Calculated properties

Sr2SeS in P4/mmm / DFT-PBE / shear modulus (Hill average): 29.50 GPa / Young's modulus (Hill average): 72.56 GPa / energy of mixing from SrSe and SrS in the Fm-3m structure: 14.19 meV/atom / Poisson's ratio (Hill average): 0.230 / longitudinal speed of sound in a polycrystal: 4.576 km/s / transverse speed of sound in a polycrystal: 2.710 km/s
α-quartz beryllium fluoride in P3121, (0001) slab, thickness t = 10.6 Å / HSE06@PBE / theoretical smallest direct gap: 9.433 eV
La3Ni2B2N3 in I4/mmm, (100) slab, thickness t = 3.7 Å / DFT-PBE / work function: 2.42 eV
Mg2SnSiN4 in I-4, (100) slab, thickness t = 9.5 Å / DFT-PBE / surface energy: 2.76 J/m2